optB86b-vdW run on an antiparallel bilayer of PtSe2 sliding from AbC AcB to AbC BaC stacking, at -2% biaxial strain, sites lettered from the bottom, anions in capitals (remark: the same calculation in r2SCAN+rVV10 missed its lab check; sensitive to the choice of valence shells) finished: Frenkel–Kontorova width of a shear-type domain wall = 2.74 nm
r2SCAN+rVV10 run on α-In2Se3 bilayer whose upper layer (4-fold side up) shifts laterally from BaCcB to CbAaC over an AbBcA lower layer (4-fold side down), anion sites in capitals, lowest plane first, at a biaxial strain of +1% (remark: this method missed its lab check) finished: Frenkel–Kontorova width of a shear-type domain wall = 3.42 nm
optB86b-vdW run on an antiparallel bilayer of HfSe2 sliding from AbC AcB to AbC BaC stacking, at +4% biaxial strain, sites lettered from the bottom, anions in capitals (remark: the same calculation in r2SCAN+rVV10 missed its lab check; sensitive to the choice of valence shells) finished: Frenkel–Kontorova width of a shear-type domain wall = 4.29 nm
r2SCAN+rVV10 run on parallel bilayer WSe2 on the sliding pathway with initial state AbA BcB and final state AbA CaC, anion sites in capitals, lowest plane first, at a biaxial strain of -1% (remark: this method missed its lab check) finished: Frenkel–Kontorova width of a shear-type domain wall = 4.64 nm